Crystal, System, Theory, Remark, Result
"bare (010) surface of NiSi (space group Pnma, b < a and b < c)", "C atom (bonded to 3 H and C; 3.6 Å above the adsorbate-free surface's top heavy atom) of intact adsorbed AlEt3, coverage 0.89 × 10¹⁴ cm⁻²", r2SCAN ΔSCF on r2SCAN+rVV10 geometries, "not checked against measurements; the thin slab distorts; the surface is metastable, as it has a lower form; at best metastable, as a reacted form is lower", "core-level C 1s binding-energy shift (relative to C bonded to 3 H and C in gaseous AlEt3, after adding the adsorbate-free surface's work function) -1.46 eV; initial-state part of the C 1s shift (relative to C bonded to 3 H and C in gaseous AlEt3, after adding the adsorbate-free surface's work function) 0.20 eV; final-state (screening) part of the C 1s shift (relative to C bonded to 3 H and C in gaseous AlEt3, after adding the adsorbate-free surface's work function) -1.66 eV"
(0001) surface of β-Si3N4 with NH2 and NH coverages of 6.0 and 6.0 nm⁻², "C atom (in C7H9Ru; bonded to 3 C and Ru) of the adsorbed product of the step N-H* + Ru(EtCp)2 → N-Ru(EtCp)* + EtCpH, coverage 0.67 × 10¹⁴ cm⁻²", PBEsol ΔSCF on r2SCAN+rVV10 geometries, not checked against measurements; the product may have lower forms, core-level C 1s binding-energy shift (relative to C bonded to 3 C and Ru in gaseous Ru(EtCp)2) -1.04 eV
α-cristobalite SiO2(101) surface with 4.9 single silanol groups per nm², "C atom (in a molecule with no bond to the surface; bonded to 3 H and C; one of 8 alike) of intact adsorbed Hf(NEt2)4, coverage 0.61 × 10¹⁴ cm⁻²", HSE06 ΔSCF on r2SCAN+rVV10 geometries, "not checked against measurements; at best metastable, as a reacted form is lower", core-level C 1s binding-energy shift (relative to C bonded to 3 H and C in gaseous Hf(NEt2)4) 0.29 eV
"Ru(0001), with a quarter layer of O in hcp hollows (2×2)", "C atom (bonded to 3 H and Pt; one of 2 alike) of intact adsorbed Pt(MeCp)Me3, coverage 0.99 per nm²", RPBE ΔSCF on r2SCAN+rVV10 geometries, "not checked against measurements; partly dissociated, with a bond stretched by over 18%", "C 1s BE shift (adsorbate-free surface WF added, ref. C bonded to 3 H and Pt in MeCpPtMe3 gas) -0.26 eV"
Mo(110) surface with a 1/2 ML (2×1) oxygen overlayer in threefold sites, "C atom (in CH3; bonded to 3 H, and to 3 Mo of the surface) of reacted AlMe2Cl (split into CH3AlCl (on Mo and O) and CH3 (on Mo)), coverage 0.89 × 10¹⁴ cm⁻²", RPBE ΔSCF on r2SCAN+rVV10 geometries, not checked against measurements; other products may be lower, "shift in C 1s binding energy from that of C bonded to 3 H and Al in gas-phase dimethylaluminum chloride (DMAC), after adding the surface's pre-adsorption work function -1.16 eV"
"Si0.5Ge0.5(100) with Si–OH and Ge–H on every dimer, alternating sides along the dimer row", "C atom (in CO2; bonded to 2 O, and to Ge of the surface) of reacted CO2 (inserted into a surface Ge-Si bond), coverage 0.82 × 10¹⁴ cm⁻²", PBEsol ΔSCF on r2SCAN+rVV10 geometries, "not checked against measurements; one random arrangement of the alloy; other products may be lower; less sure, as electrons probably drifted into a level that the hole pulls down", "C 1s XPS peak shift in binding energy, referenced to C with 2 bonded O neighbours in CO2 vapour -5.50 eV"
"bare, unpassivated (0001) surface of the α polymorph of Al2O3", "C atom (bonded to 3 H and Al, and to Al of the surface; one of 3 alike) of intact adsorbed AlMe3, coverage 0.73 × 10¹⁴ cm⁻²", HSE06 ΔSCF on r2SCAN+rVV10 geometries, "not checked against measurements; at best metastable, as a reacted form is lower", C 1s CLS (reference: C bonded to 3 H and Al in TMAl gas) 0.12 eV
clean Ir(111), "C atom (bonded to 3 H and Al, and to Ir of the surface) of intact adsorbed AlMe2Cl, coverage 0.98 × 10¹⁴ cm⁻²", RPBE ΔSCF on r2SCAN+rVV10 geometries, "not checked against measurements; partly dissociated, with a bond stretched by over 18%", "shift in C 1s binding energy from that of C bonded to 3 H and Al in gas-phase dimethylaluminum chloride (DMAC), after adding the surface's pre-adsorption work function -0.89 eV"
clean Si(100)-p(2×2) surface with asymmetric dimers, "C atom (bonded to 2 H and 2 C) of intact adsorbed EtCOOH, coverage 0.85 × 10¹⁴ cm⁻²", r2SCAN ΔSCF on r2SCAN+rVV10 geometries, not checked against measurements, core-level C 1s binding-energy shift (relative to C bonded to 2 H and 2 C in gaseous EtCOOH) -1.94 eV; initial-state part of the C 1s shift (relative to C bonded to 2 H and 2 C in gaseous EtCOOH) -0.08 eV; final-state (screening) part of the C 1s shift (relative to C bonded to 2 H and 2 C in gaseous EtCOOH) -1.86 eV
amorphous InGaZnO4 bearing 6.9 OH groups per square nanometer, "C atom (in a molecule with no bond to the surface; bonded to 2 H and 2 C; one of 2 alike) of intact adsorbed Ru(EtCp)2, coverage 0.86 × 10¹⁴ cm⁻²", HSE06 ΔSCF on r2SCAN+rVV10 geometries, "not checked against measurements; one small patch, and a learned potential made the glass; the surface is metastable, as it has a lower form", core-level C 1s binding-energy shift (relative to C bonded to 2 H and 2 C in gaseous Ru(EtCp)2) -0.32 eV
bare (-111) surface of monoclinic HfO2, "C atom (in C3H9Si; bonded to 3 H and Si; one of 3 alike) of the adsorbed product of the step SiMe3(NMe2) → SiMe3* + NMe2*, coverage 0.76 × 10¹⁴ cm⁻²", PBEsol ΔSCF on r2SCAN+rVV10 geometries, not checked against measurements; the product may have lower forms, XPS chemical shift of C 1s with respect to C bonded to 3 H and one Si in gaseous (dimethylamino)trimethylsilane -0.27 eV
nitrogen-containing SiO2 on the ±(0001) surfaces of 4H-SiC, C atom (bonded to 1 H at 1.09 Å and 3 Si at 1.98 to 2.01 Å; 4.8 Å from the defect's centre; 0.5 Å into the amorphous SiO2 from the interface at the Si face (0001) of 4H-SiC) at interstitial H (charge -1; 5.3 Å into the amorphous SiO2 from the interface at the Si face (0001) of 4H-SiC) in a stack, PBEsol ΔSCF on HSE06 geometries, atoms' shifts narrowly missed their lab check; one small model of the interface; atoms move off their sites; includes this model's interface dipole, ΔBE(C 1s) vs. the interior average of defect-free 4H-SiC 0.14 eV; initial-state part of ΔEB(C 1s) w.r.t. the mean EB of interior sites in 4H-SiC with the defect absent 0.31 eV; final-state contribution to the C 1s core-level shift relative to the mean line inside defect-free 4H-SiC -0.17 eV